DFT results

With r2SCAN, we obtain for ZrTiSi2 [Pmn21] a Ti quadrupolar coupling constant CQ (absolute value) of 7.41 MHz and a position of the highest-frequency peak in the titanium NQR spectrum of 1.58 MHz.
With r²SCAN+rVV10, we obtain for La4NSe2S [P2/m] a S quadrupolar coupling constant CQ (absolute value) of 0.651 MHz and a position of the highest-frequency peak in the sulfur NQR spectrum of 0.327 MHz.
With r2SCAN, we obtain for trigonal SrBiNpO6 [#163] an O quadrupolar coupling constant CQ (absolute value) of 2.06 MHz and a position of the highest-frequency peak in the oxygen NQR spectrum of 0.561 MHz.
With r²SCAN+U, we obtain for triclinic copper(II) hexafluorotitanate [#2] a Ti quadrupolar coupling constant CQ (absolute value) of 21.4 MHz and a position of the highest-frequency peak in the titanium NQR spectrum of 4.58 MHz.
Calculations on monoclinic CuMnCl5 [#15] with r²SCAN+U+rVV10 yield a Mn quadrupolar coupling constant CQ (absolute value) of 34.5 MHz and a position of the highest-frequency peak in the manganese NQR spectrum of 10.3 MHz.
With r²SCAN+U, we obtain for monoclinic Rb2NpO2Cl4 [#12] an O quadrupolar coupling constant CQ (absolute value) of 1.34 MHz, a position of the highest-frequency peak in the oxygen NQR spectrum of 0.401 MHz, a Cl-site Vzz of -6.40 ×10²¹ V/m², an asymmetry parameter of the electric field gradient at Cl of 0.83, a Cl quadrupolar coupling constant CQ (absolute value) of 12.6 MHz and a position of the highest-frequency peak in the chlorine NQR spectrum of 7.01 MHz.
With r²SCAN+rVV10, we obtain for monoclinic La6SbAs2Se3 [#12] an As quadrupolar coupling constant CQ (absolute value) of 8.55 MHz and a position of the highest-frequency peak in the arsenic NQR spectrum of 4.28 MHz.
Calculations on rhombohedral Na2CaGeCl6 [#146] with r²SCAN+rVV10 yield a Ge quadrupolar coupling constant CQ (absolute value) of 0.425 MHz and a position of the highest-frequency peak in the germanium NQR spectrum of 0.071 MHz.
With r²SCAN+rVV10, we obtain for BaSrAu2Bi2 [P-3m1] a Sr quadrupolar coupling constant CQ (absolute value) of 2.85 MHz, a position of the highest-frequency peak in the strontium NQR spectrum of 0.475 MHz, a Bi-site Vzz of -56.9 ×10²¹ V/m², an asymmetry parameter of the electric field gradient at Bi of 0.00, a Bi quadrupolar coupling constant CQ (absolute value) of 581 MHz and a position of the highest-frequency peak in the bismuth NQR spectrum of 96.8 MHz.
Calculations on orthorhombic VMn2Pd6 [#69] with r2SCAN yield a Mn quadrupolar coupling constant CQ (absolute value) of 13.4 MHz and a position of the highest-frequency peak in the manganese NQR spectrum of 3.99 MHz.
Calculations on monoclinic BaCuSi2P3 [#11] with r2SCAN yield a Cu quadrupolar coupling constant CQ (absolute value) of 48.7 MHz, a position of the highest-frequency peak in the copper NQR spectrum of 24.4 MHz, a Si-site Vzz of -1.88 ×10²¹ V/m² and an asymmetry parameter of the electric field gradient at Si of 0.36.
Calculations on triclinic C9H7IN2O [#2] with r²SCAN+rVV10 yield an I quadrupolar coupling constant CQ (absolute value) of 1814 MHz and a position of the highest-frequency peak in the iodine NQR spectrum of 544 MHz.
Calculations on tetragonal LaMg9Pd2 [#141] with r2SCAN yield a Pd quadrupolar coupling constant CQ (absolute value) of 33.8 MHz and a position of the highest-frequency peak in the palladium NQR spectrum of 10.1 MHz.
With r2SCAN, we obtain for triclinic Ti4TaNb [#2] a Nb quadrupolar coupling constant CQ (absolute value) of 52.3 MHz and a position of the highest-frequency peak in the niobium NQR spectrum of 8.51 MHz.
Calculations on monoclinic BiInGeO5 [#15] with r2SCAN yield an In quadrupolar coupling constant CQ (absolute value) of 354 MHz, a position of the highest-frequency peak in the indium NQR spectrum of 55.3 MHz, a Ge-site Vzz of 4.35 ×10²¹ V/m², an asymmetry parameter of the electric field gradient at Ge of 0.94, a Ge quadrupolar coupling constant CQ (absolute value) of 20.6 MHz and a position of the highest-frequency peak in the germanium NQR spectrum of 3.18 MHz.
Calculations on HfTiRuRh [P4mm] with r2SCAN yield a Ti quadrupolar coupling constant CQ (absolute value) of 0.614 MHz, a position of the highest-frequency peak in the titanium NQR spectrum of 0.132 MHz, a Ru-site Vzz of 0.04 ×10²¹ V/m², an asymmetry parameter of the electric field gradient at Ru of 0.00, a Ru quadrupolar coupling constant CQ (absolute value) of 0.496 MHz and a position of the highest-frequency peak in the ruthenium NQR spectrum of 0.149 MHz.
Calculations on Mg14NiCoO16 [Pmmm] with r²SCAN+U yield a Co quadrupolar coupling constant CQ (absolute value) of 110 MHz and a position of the highest-frequency peak in the cobalt NQR spectrum of 23.5 MHz.
Calculations on tetragonal Cs2TaSeBr5 [#107] with r²SCAN+rVV10 yield a Ta quadrupolar coupling constant CQ (absolute value) of 1550 MHz, a position of the highest-frequency peak in the tantalum NQR spectrum of 332 MHz, a Se-site Vzz of -12.5 ×10²¹ V/m² and an asymmetry parameter of the electric field gradient at Se of 0.00.
With r²SCAN+rVV10, we obtain for minyulite (KAl2(PO4)2(OH)·4H2O) an Al quadrupolar coupling constant CQ (absolute value) of 4.69 MHz, a position of the highest-frequency peak in the aluminum NQR spectrum of 1.37 MHz, a P-site Vzz of -0.56 ×10²¹ V/m² and an asymmetry parameter of the electric field gradient at P of 0.82.
Calculations on Co2Pt3Zn [P4/mmm] with r2SCAN yield a Zn quadrupolar coupling constant CQ (absolute value) of 7.23 MHz and a position of the highest-frequency peak in the zinc NQR spectrum of 2.17 MHz.
Calculations on Mn2Co2Ni2InAl [P-4m2] with r2SCAN yield a Ni quadrupolar coupling constant CQ (absolute value) of 0.943 MHz, a position of the highest-frequency peak in the nickel NQR spectrum of 0.540 MHz, an In-site Vzz of -0.26 ×10²¹ V/m², an asymmetry parameter of the electric field gradient at In of 0.00, an In quadrupolar coupling constant CQ (absolute value) of 4.84 MHz and a position of the highest-frequency peak in the indium NQR spectrum of 0.806 MHz.
Calculations on C7H13ClOPdS [P-1] with r²SCAN+rVV10 yield a S quadrupolar coupling constant CQ (absolute value) of 29.2 MHz, a position of the highest-frequency peak in the sulfur NQR spectrum of 15.6 MHz, a Cl-site Vzz of -11.1 ×10²¹ V/m², an asymmetry parameter of the electric field gradient at Cl of 0.56, a Cl quadrupolar coupling constant CQ (absolute value) of 21.9 MHz and a position of the highest-frequency peak in the chlorine NQR spectrum of 11.5 MHz.
Calculations on tetragonal Pt2ZnAl [#123] with r2SCAN yield an Al quadrupolar coupling constant CQ (absolute value) of 2.82 MHz and a position of the highest-frequency peak in the aluminum NQR spectrum of 0.846 MHz.
With r²SCAN+rVV10, we obtain for monoclinic KCaPS4 [#11] a Ca quadrupolar coupling constant CQ (absolute value) of 1.67 MHz, a position of the highest-frequency peak in the calcium NQR spectrum of 0.335 MHz, a P-site Vzz of 0.30 ×10²¹ V/m² and an asymmetry parameter of the electric field gradient at P of 0.41.